DFT results

r²SCAN gives a Zn atom (neighbours O at 1.91, 1.96, 2.00 and 2.08 Å; nearest metal Zn at 2.89 Å; 2.42 Å from the defect) at an O vacancy (charge +2; the missing O was bonded to 1 In, 1 Ga and 2 Zn; nearest metals In at 2.4 Å, Zn at 2.4 Å, Ga at 2.6 Å, Zn at 3.0 Å and Zn at 3.2 Å) in a-InGaZnO₄ obtained at a quenching rate of 270 K ps⁻¹ (remark: not checked against measurements; a learned potential made the glass; without the cell's charged background, about 0.2 eV higher per unit of positive charge; with the core hole its sign may differ) an initial-state ΔBE(Zn 1s) vs. the Zn mean in the defect-free film of 0.41 eV and an initial-state chemical shift of the Zn 1s XPS binding energy from the same atom's defect-free value of 0.46 eV.